Computed values

Within r²SCAN+rVV10, ZnPbCl4 (space group No. 141) is found to have a VB1–VB2 splitting of 0.00 eV.

Within r2SCAN meta-GGA, Ba2CaWO6 (barium calcium tungsten oxide) (space group No. 87) is found to have a VB1–VB2 splitting of 0.00 eV.

Within r2SCAN meta-GGA, AlMgRbH6 (space group No. 74) is found to have a VB1–VB2 splitting of 0.00 eV.

ZnInAlTeSe3 (space group P1) was studied in r²SCAN+rVV10, where its VB1–VB2 splitting equals 0.23 eV.

C18H18OSi (space group P21) was studied in r²SCAN+rVV10, where its VB1–VB2 splitting equals 0.00 eV.

Within r2SCAN meta-GGA, AuLaSrO3 (space group No. 63) is found to have a VB1–VB2 splitting of 0.07 eV.

KInBr4 (space group Pnna) was studied in r²SCAN+rVV10, where its VB1–VB2 splitting equals 0.00 eV.

Within r²SCAN+rVV10, ordered Na0.8Li0.2Br (space group No. 166) is found to have a VB1–VB2 splitting of 0.00 eV.

MoScO4F (space group No. 12) was studied in r2SCAN meta-GGA, where its VB1–VB2 splitting equals 0.00 eV.

Within r²SCAN+rVV10, AuKRbP (space group No. 11) is found to have a VB1–VB2 splitting of 0.70 eV.

Within r²SCAN+rVV10, C11H9N5O (space group No. 4) is found to have a VB1–VB2 splitting of 0.00 eV.

Within r²SCAN+rVV10, KTlSe3 (space group Cmc21) is found to have a VB1–VB2 splitting of 0.00 eV.